First-principles data

compound; symmetry; case; method; remark; result
cesium lithium lead oxide Cs2Li14Pb3O14; Immm; -; r2SCAN; -; "ion-clamped dielectric constant 3.62; ionic permittivity 7.02; n 1.90; optical birefringence 0.073; reflectance in the transparent region below the gap 0.097; electronic polarizability volume 42.2 Å³ per formula unit"
cesium barium thorium sulfide Cs2BaThS4; P2/m; -; r2SCAN+rVV10; -; "average on-site force constant of Cs 30 N/m; average on-site force constant of Ba 88 N/m; average on-site force constant of Th 173 N/m; average on-site force constant of S 75 N/m"
MgCdGe2P4; I-4; temperature: 300 K; r2SCAN; -; "phonon frequency below which 50% of the heat is carried 41 cm⁻¹; phonon frequency below which 90% of the heat is carried 116 cm⁻¹"
TlSbO2; C2/c; temperature: 300 K; r2SCAN+rVV10; -; "3rd-order/2nd-order force ratio in percent for thermal displacements with classical statistics 17; four-phonon share of heat-carrying phonon scattering in per cent 13; coherence contribution to lattice thermal conductivity in percent 6"
Sc2VO4(AsO4); I-4m2; -; r2SCAN; -; "frequency of the most intense Raman mode 937 cm⁻¹; integrated intensity of the strongest Raman line as a percentage of the total 22; scattering efficiency of the strongest Raman line 280 ×10⁻⁹ per cm per sr; differential Raman cross section per unit volume summed over all lines 1300 ×10⁻⁹ per cm per sr; mean ε_∞ 4.24"
La6SbO12; R-3; -; r2SCAN; may be too low, without LO-TO splitting; largest phonon frequency in the Brillouin zone 607 cm⁻¹
Te2SeO7; Pmn21; -; r2SCAN and r2SCAN+rVV10; -; "ion-clamped dielectric constant 4.01; ionic permittivity 10.1; n 2.00; optical birefringence 0.024; reflectance in the transparent region below the gap 0.111; electronic polarizability volume 18.0 Å³ per formula unit"
NiAs-type AuSn; -; Sn 3d5/2 photoelectron line; HSE06; -; XPS binding energy referenced to E_F 482.60 eV
Hf-Be compound HfBe5; P6/mmm; -; HSE06 with spin–orbit coupling; -; "undoped conductivity σ divided by scattering time τ at room temperature 320 ×10¹⁸ per Ω m s; undoped conductivity σ divided by scattering time τ at 600 K 320 ×10¹⁸ per Ω m s; undoped conductivity σ divided by scattering time τ at 900 K 330 ×10¹⁸ per Ω m s"
perovskite SrVO3; -; -; r2SCAN; -; net magnetization 0.20 μB/atom
Ti-Ru-Ir-In compound TiRuIrIn; F-43m; electron transport; HSE06 with spin–orbit coupling; -; "thermoelectric power (TEP) at room temperature with doping of 1e+18 per cubic centimetre -448 μV/K; thermoelectric power (TEP) at room temperature with doping of 1e+19 per cubic centimetre -466 μV/K; thermoelectric power (TEP) at room temperature with doping of 1e+20 per cubic centimetre -272 μV/K; thermoelectric power (TEP) at room temperature with doping of 1e+21 per cubic centimetre -87 μV/K"
HfI4; C2/c; -; r2SCAN+rVV10; without LO-TO splitting; top zone-centre optical mode 188 cm⁻¹